| formula | system | theory | remark | result |
|---|---|---|---|---|
| heavily aluminum-doped ZnO (P63mc, 2.78% of the zinc replaced, 1.2×10²¹ dopant atoms/cm³) | periodic charge-neutral doping, pristine r2SCAN lattice constants, SOC not included | LAK on r²SCAN geometries | not checked against measurements | electron Fermi energy referenced to the conduction band edge 1.169 eV |
| the gas-phase dissociative electron attachment e⁻ + GeH2(AsH3) → GeH(AsH3) + H⁻ | - | r²SCAN-D4//ωB97X-D3(BJ) | not checked against measurements | thermodynamic threshold energy at 0 K 2.16 eV |